First-principles data

Task: estimate the SevenNet-l3i5+D3(BJ) (machine-learned potential) result for the BiSbSe3(1 0 0) surface in Pnma (11.6-Å-thick slab).
Answer: surface energy 0.27 J/m2

Task: estimate the r2SCAN meta-GGA result for phosphorus replacing silicon in PbSi2C3 in Imm2 (1/10 substitution) (remark: doubtful: it includes the strain energy of another functional's geometry).
Answer: substitution energy 1.52 eV

Task: estimate the DFT-LDA result for the Fe3CoPdNi(0 1 0) surface in Amm2 (3.6-Å-thick slab).
Answer: surface energy 2.70 J/m2

Q: What does r2SCAN meta-GGA give for mercury replacing sodium (site 1 of 2) in Na2H6SeSO10 in P1 (1/4 substitution)?
A: The net spin moment of the cell is 1 μB and the largest spin moment on one atom is 0.265 μB.

Q: What does PET-OMat-S (machine-learned potential) give for HfMg in P-6m2?
A: The volume is 22.0 Å³/atom.

Q: What does DFT (PBEsol) give for a film, in (001) orientation, of TaNiB2 (thickness ~8 Å, Pt replacing the outermost Ni atoms)?
A: The mean distance to the nearest neighbour is 1.980 Å, the height between the outermost atoms is 6.976 Å and the distance from a replaced site to the nearest atom of the rest of the film is 2.164 Å.

In experiments on Co (Fm-3m), the saturation moment per atom is 1.7 μB (fcc, approximate value).
Task: estimate the DFT (PBE) result for Co in Fm-3m.
Answer: magnetic moment 1.67 μB/atom

Task: estimate the MACE-MPA-0 (machine-learned potential) result for a neutral Be vacancy in α-BeCl2 in Ibam (30-atom cell, Be-rich) (remark: doubtful: it includes the strain energy of another functional's geometry).
Answer: formation energy 6.18 eV